First-principles data

According to optB86b-vdW on r2SCAN geometries, vacancy-mediated zirconium diffusion in AuAl₂ [No. 225] (on Al's site, paired with a vacancy of Al, rich limits set by the pure elements or spontaneous vacancies, ignoring other compounds) (remark: the same calculation in r2SCAN missed its lab check; diffusion in real samples may be far faster) has an Au-rich activation energy for diffusion via equilibrium vacancies of 1.76 eV and an Al-rich activation energy for diffusion via equilibrium vacancies of 2.42 eV.

At the PBEsol on r2SCAN geometries level, vacancy-mediated yttrium diffusion in IrO₂ [No. 136] (on Ir's site, paired with a vacancy of Ir, rich limits set by the pure elements or spontaneous vacancies, ignoring other compounds) (remark: the same calculation in r2SCAN missed its lab check; a structure wasn't relaxed in its final electronic state; diffusion in real samples may be far faster) shows an Ir-rich activation energy for diffusion via equilibrium vacancies of 7.23 eV and an O-rich activation energy for diffusion via equilibrium vacancies of 4.58 eV.

According to r²SCAN, vacancy-mediated iridium diffusion in Ru₂Al₃ [No. 139] (on Al's site, paired with a vacancy of Al, rich limits set by the pure elements or spontaneous vacancies, ignoring other compounds) (remark: this method missed its lab check; an upper bound; diffusion in real samples may be far faster) has a Ru-rich activation energy for diffusion via equilibrium vacancies of 2.66 eV and an Al-rich activation energy for diffusion via equilibrium vacancies of 3.93 eV.

At the PBEsol on r2SCAN geometries level, vacancy-mediated magnesium diffusion in Pd₂Si [No. 189] (on Pd's site, paired with a vacancy of Pd, rich limits set by the pure elements or spontaneous vacancies, ignoring other compounds) (remark: the same calculation in r2SCAN missed its lab check; the whole cell distorts, so it may depend on the cell's size; diffusion in real samples may be far faster) shows a Pd-rich activation energy for diffusion via equilibrium vacancies of 3.17 eV and a Si-rich activation energy for diffusion via equilibrium vacancies of 2.02 eV.

According to RPBE on r2SCAN geometries, vacancy-mediated yttrium diffusion in Hf [No. 194] (on Hf's site, paired with a vacancy of Hf) (remark: the same calculation in r2SCAN missed its lab check on differences between solutes) has an activation energy for diffusion including vacancy formation, thermal equilibrium vacancies of 3.06 eV and a diffusion activation energy at constant vacancy concentration of 0.82 eV.

According to optB86b-vdW on r2SCAN geometries, vacancy-mediated lanthanum diffusion in NiSi [No. 62] (on Si's site, paired with a vacancy of Si, axes b < a < c, rich limits set by the pure elements or spontaneous vacancies, ignoring other compounds) (remark: the same calculation in r2SCAN missed its lab check; may not be converged with the cell's size; an upper bound; diffusion in real samples may be far faster) has a Ni-rich activation energy for diffusion via equilibrium vacancies of 0.45 eV and a Si-rich activation energy for diffusion via equilibrium vacancies of 1.43 eV.

According to PBEsol on r2SCAN geometries, vacancy-mediated chromium diffusion in Ni₃Si [No. 221] (on Ni's site, paired with a vacancy of Ni, rich limits set by the pure elements or spontaneous vacancies, ignoring other compounds) (remark: the same calculation in r2SCAN missed its lab check; an upper bound; diffusion in real samples may be far faster) has a Ni-rich activation energy for diffusion via equilibrium vacancies of 2.73 eV and a Si-rich activation energy for diffusion via equilibrium vacancies of 2.03 eV.

According to RPBE on r2SCAN geometries, vacancy-mediated tin diffusion in Ti₂AlN [No. 194] (on Al's site, paired with a vacancy of Al) (remark: the same calculation in r2SCAN missed its lab check; diffusion in real samples may be far faster) has a Q with thermal equilibrium vacancies (relative to bulk Al) of 3.38 eV.

At the RPBE on r2SCAN geometries level, vacancy-mediated sodium diffusion in TaN [No. 189] (on Ta's site, paired with a vacancy of Ta, rich limits set by the pure elements or spontaneous vacancies, ignoring other compounds) (remark: the same calculation in r2SCAN missed its lab check; may not be converged with the cell's size; diffusion in real samples may be far faster) shows a Ta-rich activation energy for diffusion via equilibrium vacancies of 6.38 eV and a N-rich activation energy for diffusion via equilibrium vacancies of 4.41 eV.

At the optB86b-vdW on r2SCAN geometries level, vacancy-mediated scandium diffusion in NbC [No. 225] (on Nb's site, paired with a vacancy of Nb, rich limits set by the pure elements or spontaneous vacancies, ignoring other compounds) (remark: the same calculation in r2SCAN missed its lab check; diffusion in real samples may be far faster) shows a Nb-rich activation energy for diffusion via equilibrium vacancies of 8.81 eV and a C-rich activation energy for diffusion via equilibrium vacancies of 8.68 eV.

At the RPBE on r2SCAN geometries level, Sb migration by the vacancy mechanism in Os [P63/mmc] (on Os's site, paired with a vacancy of Os) (remark: the same calculation in r2SCAN missed its lab check on differences between solutes) shows an activation energy for diffusion including vacancy formation, thermal equilibrium vacancies of 5.38 eV and a diffusion activation energy at constant vacancy concentration of 2.30 eV.

At the PBEsol on r2SCAN geometries level, vacancy-mediated gallium diffusion in NiSi₂ [No. 225] (on Si's site, paired with a vacancy of Si, rich limits set by the pure elements or spontaneous vacancies, ignoring other compounds) (remark: the same calculation in r2SCAN missed its lab check; an upper bound; diffusion in real samples may be far faster) shows a Ni-rich activation energy for diffusion via equilibrium vacancies of 1.35 eV and a Si-rich activation energy for diffusion via equilibrium vacancies of 2.02 eV.

At the optB86b-vdW on r2SCAN geometries level, diffusion of the Ir_N-V_N complex in TiAlN₂ [No. 141] (an ordered alloy) (remark: the same calculation in r2SCAN missed its lab check; diffusion in real samples may be far faster) shows a Q with thermal equilibrium vacancies (relative to N₂) of 6.35 eV.

According to r²SCAN, vacancy-mediated scandium diffusion in W₂C [No. 162] (on W's site, paired with a vacancy of W, rich limits set by the pure elements or spontaneous vacancies, ignoring other compounds) (remark: this method missed its lab check; diffusion in real samples may be far faster) has a W-rich activation energy for diffusion via equilibrium vacancies of 4.53 eV and a C-rich activation energy for diffusion via equilibrium vacancies of 4.49 eV.

At the r²SCAN level, vacancy-mediated cadmium diffusion in HfC [No. 225] (on Hf's site, paired with a vacancy of Hf, rich limits set by the pure elements or spontaneous vacancies, ignoring other compounds) (remark: this method missed its lab check; a lower resting form isn't counted; a lower path may be missing; diffusion in real samples may be far faster) shows a Hf-rich activation energy for diffusion via equilibrium vacancies of 10.29 eV and a C-rich activation energy for diffusion via equilibrium vacancies of 8.85 eV.

According to r²SCAN, Pd migration by the vacancy mechanism in RhAl [Pm-3m] (on Rh's site, paired with a vacancy of Rh, rich limits set by the pure elements or spontaneous vacancies, ignoring other compounds) (remark: this method missed its lab check; an upper bound; diffusion in real samples may be far faster) has a Rh-rich activation energy for diffusion via equilibrium vacancies of 5.18 eV and an Al-rich activation energy for diffusion via equilibrium vacancies of 3.40 eV.